{"formula": "BaY3Al8", "sg": "P3m1, trigonal", "xc": "LDA", "remark": "doubtful: it includes the strain energy of another functional's geometry", "heat of formation [eV/atom]": -0.42}
{"formula": "NbRh2Zn", "sg": "Immm, orthorhombic", "xc": "WC", "DOS within ~0.4 eV of E_F [states/eV per atom]": 0.782}
{"formula": "ordered AlAs0.8Sb0.2", "sg": "I-4, tetragonal", "case": "+1.6% [001] uniaxial strain", "xc": "HSE06", "computed minimum vertical band gap [eV]": 2.317}
{"formula": "BaIrTe", "sg": "P-6m2", "xc": "r2SCAN", "heat of formation [eV/atom]": -0.79}
{"formula": "RbNaLiSb", "sg": "R3m, rhombohedral", "xc": "HSE06", "heat of formation [eV/atom]": -0.52}
{"formula": "Zr2TaRu6Zn3", "sg": "Cmmm, orthorhombic", "xc": "PET-OMAD-S (machine-learned potential)", "bulk modulus K [GPa]": 200}
{"formula": "MnFeAgAl3", "sg": "I4/mmm", "xc": "SCAN+rVV10", "remark": "doubtful: the cell isn't fully relaxed", "average volume per atom [A^3/atom]": 13.9}
{"formula": "InGeGaSe3", "sg": "Fmm2, orthorhombic", "xc": "HISS", "computed band-gap energy [eV]": 0.00}
{"formula": "MgCd2HgTe4", "sg": "Amm2, orthorhombic", "xc": "LDA", "m_h* (harmonic average over directions) [m₀]": 0.103}
{"formula": "δ-Pd2Al3", "sg": "P-3m1", "xc": "TM", "average volume per atom [A^3/atom]": 15.8}
{"formula": "Ge2N2O", "sg": "Cmc21, orthorhombic", "case": "+2% strain along [010], no Poisson relaxation", "xc": "HSE06+BSE", "589 nm refractive index with excitonic contributions included": 2.107, "experiment": "Ge2N2O (phase not stated): refractive index = 1.8 (film, GeO2 layer nitrided by long ammonia anneal)"}
{"formula": "LaPdGe2Si", "sg": "I4mm, tetragonal", "case": "-1% (100) biaxial strain", "xc": "HSE06", "DOS within ~0.2 eV of E_F [states/eV per atom]": 0.216, "strain energy [meV per atom]": 2.264, "mean in-plane stress σ_∥ (positive = tensile) [GPa]": -1.950}